DFT results

Task: estimate the DFT (PBEsol) result for Ge_Al in Y2Pt3Al (P63/mmc, no. 194) (16.7% Ge substitution).
Answer: N(E) within ~0.4 eV of E_F 0.478 states/eV per atom

Q: What does DFT-LDA give for Nb3Mo (Fm-3m, no. 225)?
A: The N(E) within ~0.4 eV of E_F is 1.112 states/eV per atom.

Task: estimate the rev-vdW-DF2 result for Sb_Te (site 3 of 4) in TaMo3S4Te4 (Pm, no. 6) (substitution level 1/8).
Answer: N(E) within ~0.4 eV of E_F 0.316 states/eV per atom

Q: What does BEEF-vdW give for the (0001) surface plane of rhombohedral EuOF (slab thickness = 12.8 Å)?
A: The magnetic moment per atom is 2.00 μB per atom.

Task: estimate the DFT (PBEsol) result for V_Cu[0] in CuHg2GaSe4 (I-42m, no. 121) (32-atom simulation cell).
Answer: calculated gap between the highest occupied and lowest unoccupied levels 0.000 eV

Q: What does DFT (PBEsol) give for LaAgSeSO8 (P3m1, no. 156)?
A: The average volume per atom is 15.5 Å^3/atom.

Q: What does r²SCAN+D3(BJ) give for PdZnF6 (R-3, no. 148)?
A: The calculated direct gap E_g,dir is 2.188 eV.

Q: What does PET-OMat-S (machine-learned potential) give for ScInS2 (P63/mmc)?
A: The elastic stiffness coefficient c44 is 20.59 GPa, the polycrystalline Poisson's ratio ν (Hill average) is 0.270, the longitudinal sound velocity v_l (polycrystalline) is 4.500 km s⁻¹, the transverse wave speed c_T in a polycrystalline solid is 2.526 km s⁻¹ and the elastic-constant Debye temperature T_D is 295.2 K.

Q: What does EAM (force field) give for the (010) surface plane of Ag4Al3 (Cm, no. 8) (slab thickness = 4.4 Å)?
A: The surface formation energy is 1.17 J m-2.

Task: estimate the TPSS result for Cu4Al2InBS8 (C2).
Answer: average volume per atom 18.2 Å^3/atom

Task: estimate the DFT (PBEsol) result for Ga_Si (site 2 of 4) in WSi4C5 (P3m1, no. 156) (substitution level 1/16).
Answer: N(E) within ~0.4 eV of E_F 0.217 states/eV per atom

Q: What does MACE-MPA-0 (machine-learned potential) give for Yb_Eu in EuMg2Sb2 (P-3m1, no. 164) (substitution level 1/6)?
A: The substitution energy E_sub is 0.22 eV.

Q: What does DFT-LDA give for Pb2Sn2S2TeSe (C2/m, no. 12) (remark: doubtful: it includes the strain energy of another functional's geometry)?
A: The alloy formation enthalpy from the R-3m parent compounds PbSnSSe and PbSnSTe is 21.73 meV/atom.

Task: estimate the HSE06 hybrid DFT result for the (110) surface of Ta5Mo4Ni (P4/mmm) (6.8 Å film).
Answer: vacuum work function 4.81 eV

Q: What does HSEsol give for Pt substituting for Cu (next to 2 Cu) in La3NiCu3 (P-1) (1 in 12)?
A: The N(E) within ~0.4 eV of E_F is 0.553 states/eV per atom.

Q: What does r2SCAN meta-GGA give for H_i[0] in michenerite (PdBiTe) (24-atom simulation cell)?
A: The N(E) within ~0.4 eV of E_F is 0.399 states/eV per atom.